* disilicon dinitride oxide (space group Cmc2₁), neutral N vacancy (V_N), N-rich: r²SCAN defect formation enthalpy ΔH_f 5.92 eV
* AlMoO₄ (space group Cmmm), neutral Mo vacancy (V_Mo), Mo-rich: r²SCAN+U defect formation enthalpy ΔH_f 7.54 eV
* MgSc₂O₄ (space group Fd-3m), neutral O vacancy (V_O), O-rich: r²SCAN defect formation enthalpy ΔH_f 7.14 eV
* Ba₇YO₈ (space group Fm-3m), neutral O vacancy (V_O), O-rich: r²SCAN+rVV10 defect formation enthalpy ΔH_f 6.42 eV
* β-silver molybdate, neutral O vacancy (V_O), O-rich: HSE06 defect formation enthalpy ΔH_f 3.22 eV
* HgCd₄Te₅ (space group I-4), neutral Te vacancy (V_Te), Te-rich: r²SCAN+rVV10 defect formation enthalpy ΔH_f 2.12 eV
* SmTiGe (space group P4/nmm), neutral Ti vacancy (V_Ti), Ti-rich: r²SCAN defect formation enthalpy ΔH_f 1.93 eV
* Ca3CoC4 (space group C2/m), neutral C vacancy, C-rich: r²SCAN defect formation enthalpy ΔH_f 1.56 eV
* Ag₂NiMnO₄ (space group P2/m), neutral Mn vacancy (V_Mn), Mn-rich: r²SCAN+U defect formation enthalpy ΔH_f 7.84 eV
* CdInAsS (space group R3m), neutral Cd vacancy (V_Cd), Cd-rich: r²SCAN+rVV10 defect formation enthalpy ΔH_f 2.93 eV
* RaV₄O₁₀ (space group P-1), neutral vanadium vacancy (Vac_V), V-rich: r²SCAN+U defect formation enthalpy ΔH_f 8.40 eV
* LiCaSnN (space group I4mm), neutral N vacancy (V_N), N-rich: r²SCAN+rVV10 defect formation enthalpy ΔH_f 1.38 eV
* Cu3Ga3Te4Se2 (space group C2), neutral Cu vacancy, Cu-rich: r²SCAN defect formation enthalpy ΔH_f 0.11 eV
* V₇(PO₄)₆ (space group P-1), neutral vanadium vacancy (Vac_V), V-rich: r²SCAN+U defect formation enthalpy ΔH_f 2.49 eV
* BaSrAuGe₃ (space group Fmmm), neutral Au vacancy (V_Au), Au-rich: r²SCAN defect formation enthalpy ΔH_f 1.40 eV
* Ag2HgGeTe4 (space group I-4), neutral Te vacancy, Te-rich: r²SCAN defect formation enthalpy ΔH_f 1.33 eV
* CdBe4Te5 (space group I-4m2), neutral Te vacancy, Te-rich: r²SCAN+rVV10 defect formation enthalpy ΔH_f 2.40 eV
* HfTeO₅ (space group C2/c), neutral O vacancy (V_O), O-rich: r²SCAN defect formation enthalpy ΔH_f 2.41 eV
* LiGa₃As₂Te₂ (space group P-4m2), neutral Ga vacancy (V_Ga), Ga-rich: r²SCAN+rVV10 defect formation enthalpy ΔH_f 3.16 eV
* NaYNiWO6 (space group P21), neutral O vacancy, O-rich: r²SCAN defect formation enthalpy ΔH_f 5.23 eV
* Ba8Pt5 (space group Amm2), neutral Ba vacancy, Ba-rich: r²SCAN defect formation enthalpy ΔH_f 1.38 eV
* La₄Pt₃Te (space group P6₃/mmc), neutral Pt vacancy (V_Pt), Pt-rich: r²SCAN defect formation enthalpy ΔH_f 2.44 eV
* BiAl(BO3)2 (space group R-3), neutral O vacancy, O-rich: r²SCAN defect formation enthalpy ΔH_f 6.06 eV
* Mn2V3O8 (space group C2/m), neutral O vacancy, O-rich: r²SCAN+U defect formation enthalpy ΔH_f 4.10 eV
* Bi5TiNbWO15 (space group C2), neutral O vacancy, O-rich: r²SCAN defect formation enthalpy ΔH_f 3.82 eV
* UZrC₂ (space group R-3m), neutral C vacancy (V_C), C-rich: LDA defect formation enthalpy ΔH_f 1.47 eV
* iron orthosilicate (space group R3m), neutral O vacancy (V_O), O-rich: r²SCAN defect formation enthalpy ΔH_f 4.78 eV
* ScTi2N2 (space group Immm), neutral N vacancy, N-rich: r²SCAN defect formation enthalpy ΔH_f 4.63 eV
* Li₄NpO₅ (space group I4/m), neutral O vacancy (V_O), O-rich: r²SCAN+U defect formation enthalpy ΔH_f 3.98 eV
* lithium arsenate (space group Pmn2₁), neutral O vacancy (V_O), O-rich: r²SCAN defect formation enthalpy ΔH_f 3.47 eV
* Ba₂LaInSe₅ (space group Cmc2₁), neutral Se vacancy (V_Se), Se-rich: r²SCAN+rVV10 defect formation enthalpy ΔH_f 2.09 eV
* Sc₃GeN₂ (space group P6₃/mmc), neutral N vacancy (V_N), N-rich: r²SCAN defect formation enthalpy ΔH_f 5.02 eV